Simulation summary

At the LDA+U level, BiCoO2S in Pmm2 (remark: not the ground state) shows a density of states within about 0.2 eV of the Fermi energy of 0.310 states/eV per atom, a degree of spin polarisation around E_F of -29.97 % and a maximum spin magnetic moment on a single atom of 1.982 μB.

According to DFT (PBEsol), NbTaO₅ in P2/m (under biaxial strain of -1% in the (100) plane) has a strain energy per atom of 1.267 meV atom⁻¹ and a ⟨σ_∥⟩ (tension positive) of -0.798 GPa.

At the DFT (r2SCAN) level, In₂Al₂As₃Bi in Pm shows a formation energy per atom of -0.35 eV/atom.

At the DFT (PBE) level, Ni₂PdCo₂Fe₅ in P4/mmm shows a density of states within about 0.2 eV of the Fermi energy of 1.144 states/eV per atom, a degree of spin polarisation around E_F of -73.53 % and a maximum spin magnetic moment on a single atom of 2.876 μB.